DFT-r2SCAN run on LaNi2Ge (space group P63/mmc) finished: reflectance (450 nm) = 43 %, reflectance (550 nm) = 51 %, reflectance (633 nm) = 53 %, reflectance (650 nm) = 53 %
r2SCAN+rVV10 run on Cs4CuAgAs2 (space group No. 12) finished: gap slope with pressure = -72.2 meV/GPa, calculated gap slope with log volume = 1.46 eV, calculated least direct gap slope with log volume = 1.10 eV, hydrostatic bulk modulus = 20.3 GPa
DFT-r2SCAN run on NbNi2Pt8 (space group C2/m) finished: nearest neighbours (Ni–Pt) = 2.64 Å, nearest neighbours (Pt–Pt) = 2.70 Å, nearest neighbours (Nb–Pt) = 2.73 Å
r2SCAN+rVV10 run on SrCa2Te3 (space group No. 71) finished: formation energy = -1.95 eV per atom